binary-encounter-Bethe (BEB) theory on G0W0 levels//ωB97X-D3(BJ) gives gaseous Ni(CO)(PF3) (name: carbonyl(trifluorophosphine)nickel) (remark: not checked against measurements) a maximum total electron-impact ionization cross section of 13.8 Å² and a peak position of the electron-impact ionization cross section of 110 eV.
HSE06 gives In_i near the amorphous SiO2/amorphous InGaZnO4 interface, model 2 (0.6 Å into the amorphous SiO2 from interface 1, bonded to 6 O at charge +3, bonded to 6 O at charge +1) (remark: one site in one model) a net spin moment, q = +1 of 0.00 μB, a shortest interatomic distance from the In atom to a bonded neighbour, O, charge state +1 of 2.122 Å and a partial charge of the indium atom from intrinsic atomic orbitals, charge state +1 of 1.26 e.
rev-vdW-DF2 predicts that the activated complex for fluorine diffusion into the silicon-terminated (110) face of Mo3Si (the most weakly bound atom of an adsorbed layer of 10.3 F atoms/nm² (7 per cell), with the others left on the surface, between its most stable site up to 2.15 Å deep and that 2.15 to 4.3 Å deep) has a height h of F above the top atoms of the bare surface of -2.99 Å, a nearest-neighbor F–Si distance of 1.80 Å, a nearest-neighbor F–Mo distance of 2.04 Å, a distance from F to its nearest F neighbor in the adlayer of 4.87 Å and a Bader charge on F of -0.93 e.
HSE06 predicts that a C–Ge defect pair (C_O–Ge_Al) in sapphire (alumina) (charge +1, spin 1, about C1 symmetry, nucleus: Ge with 1 C at 1.86 Å and 5 O at 1.86 to 2.03 Å, part of the defect, 1.86 Å from the atom with the most spin) has a germanium-73 quadrupole coupling constant (QCC) of 72.3 MHz, a quadrupolar asymmetry parameter ηQ of 0.18, a spin-up minus spin-down electron count in the atom's Voronoi cell of 0.006 electrons, a site-projected net spin of s character (PAW sphere) of -0.013 electrons, a local p-channel spin population (PAW-sphere projection) of -0.011 electrons and a d-orbital spin population in the atom's PAW sphere of 0.012 electrons.
r²SCAN+rVV10 gives the reaction O-H* + Zr(NMe2)4 → O-Zr(NMe2)3* + HNMe2 (first ligand exchange) on hydroxylated bixbyite In2O3(111) surface with a bridging OH density of 3.4 nm⁻² (1.78 nm² cell) (remark: not checked against measurements) a ΔE_ads before reaction (negative if bound) of -2.28 eV, an E(separated products) − E(separated reactants) of -1.95 eV, a reaction energy to the adsorbed product state, referenced to the separated reactants, before desorption of -2.72 eV and a desorption energy of the gaseous product of 0.77 eV.
r²SCAN+rVV10//rev-vdW-DF2 predicts that the reaction Cu(P(CH3)3)(acac)* → Cu(acac)* + P(CH3)3* on Al-terminated θ-CuAl2(001) precovered with 16.4 H per nm² (1.83 nm² cell, acac: acetylacetonate) (remark: the same calculation in rev-vdW-DF2 missed its lab check on clean surfaces' barriers; the surface itself rearranges; a bond is so stretched that an adsorbate may be little more than its pieces; the layer rearranges into a higher form than its reference, and a lower one may exist; an adsorbed state may be short-lived; it may split as it lands; the saddle has no imaginary mode on a rigid slab; may include a further rebuilding of the surface) has an intrinsic activation energy of the surface step, from the adsorbed reactant of 1.05 eV.
PBEsol gives the Σ13 (320)[001] symmetric tilt grain boundary in fcc Cu (pulled along its normal at 0 K with the lateral lattice held, 50-site bicrystal 3.6 Å across at its narrowest with boundaries 13 Å apart) (remark: not checked against measurements) an ideal tensile strength change with respect to the single crystal strained the same way in a minimal cell of -13.7 %.
r²SCAN molecular dynamics gives one impact of a neutral 25 eV Ne atom on rearranged a-Si3N4 slab with NH2 and NH species (incident along the normal, on a line that passes 1.12 Å from N 4.2 Å below the top and 0.41 Å from Si 5.2 Å below the top, slab at 0 K, depths below the host's highest atom, negative above it) (remark: one trajectory, not a mean; a learned potential made the glass) a potential energy gain after 26.4 fs of 4.60 eV, a potential energy gain after 31.5 fs of 7.89 eV, a potential energy gain after 36.5 fs of 9.99 eV, a potential energy gain after 46.9 fs of 12.19 eV, a potential energy gain after 73.9 fs of 12.51 eV and a potential energy gain after 115.9 fs of 8.83 eV.
HSE06 predicts that a vacant Zn site (Va_Zn) in sphalerite (zinc sulfide) (net spin 1 μB at charge -1 and 0 μB at charge -2) (remark: one charge is never the lowest (negative U)) has a generalized coordinate change ΔQ, charge states -1/-2 of 2.90 amu^½ Å and a largest atom displacement on changing charge state, -1/-2 of 0.19 Å.
LAK on r²SCAN geometries predicts that an O atom (bonded to 3 In and 1 Zn at 1.95 to 2.33 Å) in amorphous indium gallium zinc oxide with an atomic ratio of In:Ga:Zn = 1:2:1 (defect-free, quenched sample 6) (remark: such values missed their lab check; a learned potential made the glass) has a C_Q(¹⁷O) of 2.91 MHz.
rev-vdW-DF2 predicts that an ordered monolayer of the alcohol C10H5F17O (R-OH → RO* + ½ H2, R = 1H,1H,2H,2H-perfluorodecyl) on (111) face of bare silver (2.78 molecules per nm², 1 per cell) (remark: this kind of calculation missed its lab check; such tilts were far too large) has a cant angle of the chains from the surface normal of 49 deg.
RPBE//rev-vdW-DF2 gives AlCpI2 adsorbed on Al-terminated Ni2Al3(10-11) (remark: the same calculation in rev-vdW-DF2 missed its lab check; an adsorbate's ring lies on the surface, and has nearly left its metal; some starts fell apart, so it may be short-lived) an adsorption energy (negative values indicate binding) of -1.32 eV and a formation energy w.r.t. Al(s) + CH4(g) + HI(g) + H2(g) of 3.30 eV.